DFT results

KNaO₇P₂Zn in P2₁/c was studied in r2SCAN meta-GGA, where its electrons per atom (filled shells, K 3p) equals 6.0, its band centre from the valence band top (filled shells, K 3p) equals -11.19 eV, its electrons per atom (filled shells, Zn 3d) equals 9.9, its band centre from the valence band top (filled shells, Zn 3d) equals -3.83 eV, its electrons per atom (filled shells, P 3p) equals 1.1 and its band centre from the valence band top (filled shells, P 3p) equals -5.00 eV.

Within r2SCAN meta-GGA, Ca₂CuFeO₃Se in P4/nmm is found to have an electrons per atom (filled shells, Cu 3d) of 9.8, a band centre from the valence band top (filled shells, Cu 3d) of -2.14 eV, an electrons per atom (filled shells, Fe 3d) of 5.9, a band centre from the valence band top (filled shells, Fe 3d) of -5.16 eV, an electrons per atom (filled shells, O 2p) of 5.3 and a band centre from the valence band top (filled shells, O 2p) of -4.32 eV.

Within r2SCAN+rVV10, Ba₆CuPt₂ in C2/m is found to have an electrons per atom (filled shells, Ba 5p) of 6.0, a band centre from the Fermi level (filled shells, Ba 5p) of -14.31 eV, an electrons per atom (filled shells, Pt 5d) of 9.5, a band centre from the Fermi level (filled shells, Pt 5d) of -3.08 eV, an electrons per atom (filled shells, Cu 3d) of 9.9 and a band centre from the Fermi level (filled shells, Cu 3d) of -3.13 eV.

BiIn₂Pd₅ in I4/mmm was studied in r2SCAN meta-GGA, where its electrons per atom (filled shells, Pd 4d) equals 9.4, its band centre from the Fermi level (filled shells, Pd 4d) equals -2.83 eV, its electrons per atom (filled shells, In 5s) equals 1.0, its band centre from the Fermi level (filled shells, In 5s) equals -6.61 eV, its electrons per atom (filled shells, In 5p) equals 2.0 and its band centre from the Fermi level (filled shells, In 5p) equals -3.80 eV.